{"compound": "CuAu-type NiPt", "system": "substitutional As on the Pt site, 1/16 substitution", "method": "DFT-r2SCAN", "lattice parameter a [Å]": 2.698, "c lattice constant [Å]": 3.611, "average nearest-neighbor distance at the 12-coordinate dopant site [Å]": 2.641, "relative change in mean atomic volume [%]": 0.200}
{"compound": "sulphur (S)", "space_group": "P3221, no. 154", "system": "substitutional Cd (site 1 of 2), Cd doping level: 5.56%", "method": "r²SCAN+D3(BJ)", "lattice parameter a [Å]": 7.484, "c lattice constant [Å]": 4.404, "average nearest-neighbor distance at the 2-coordinate dopant site [Å]": 2.518, "relative change in mean atomic volume [%]": -0.957}
{"compound": "BeHg3Te6Zn2", "space_group": "Cm, no. 8", "system": "substitutional Bi on the Te site (next to 1 Hg and 3 Zn), 1/18 substitution", "method": "DFT-r2SCAN", "lattice parameter a [Å]": 16.38, "b-axis lattice constant [Å]": 4.381, "c lattice constant [Å]": 10.73, "average nearest-neighbor distance at the 4-coordinate dopant site [Å]": 2.680, "relative change in mean atomic volume [%]": 0.200}
{"compound": "ordered Sn0.25Si0.25Ge0.5", "space_group": "P-4m2, no. 115", "system": "substitutional C on the Ge site (next to 4 Si), 1/16 substitution", "method": "DFT-r2SCAN", "lattice parameter a [Å]": 4.071, "c lattice constant [Å]": 11.49, "average nearest-neighbor distance at the 4-coordinate dopant site [Å]": 2.038, "relative change in mean atomic volume [%]": -4.012}